La4Co3WO12 [P21/c] was studied in r2SCAN+U, where its net spin moment equals 0.00 μ_B/atom.
Gallium incorporated on the germanium sublattice (GaGe) in Cu2Zn2Ge3I12 [#2] was studied in derived from HSE06, and from the study of a defect (r2SCAN+rVV10, against HSE06's band edges), where its depth of the dopant acceptor level from the nearest band edge equals 1.01 eV.
Fe2VAl [Fm-3m] was studied in r2SCAN, where its enthalpy of formation equals -0.26 eV atom⁻¹.
a (103)-oriented CaPt2Al2 surface [#139] was studied in r2SCAN, where its surface energy equals 1.19 J/m².
Within r2SCAN, LaNi9Ge2 [I41/amd] is found to have a density of 8.80 g/cc, a decomposition energy ΔEd (compound minus competing phases) of 8 meV atom⁻¹, a cohesive energy Ec of 4.76 eV atom⁻¹ and an electronic density of states at the Fermi level N(EF) of 0.58 per eV per atom.
CsLi3Si4O10 [C2/m] was studied in r2SCAN+rVV10, where its incompressibility equals 64 GPa.
Within r2SCAN, TaPd2Cu [#59] is found to have an enthalpy of formation of -0.32 eV atom⁻¹.
Within r2SCAN+rVV10, RbNdMo2O8 [#60] is found to have an enthalpy of formation of -2.64 eV atom⁻¹.
A silver vacancy (VAg) in AgAu2Sc2InO6 [#12] was studied in the study of a defect (r2SCAN, against HSE06's band edges), where its defect formation energy E_f (EF at midgap, most favorable chemical potentials) equals 0.43 eV.
ScNi2P2 [#62] was studied in r2SCAN, where its enthalpy of formation equals -0.97 eV atom⁻¹.
WSeCl4 [#79] was studied in r2SCAN+rVV10, where its net spin moment equals 0.00 μ_B/atom.
RbFeAs2O7 [#14] was studied in r2SCAN+U, where its enthalpy of formation equals -1.68 eV atom⁻¹.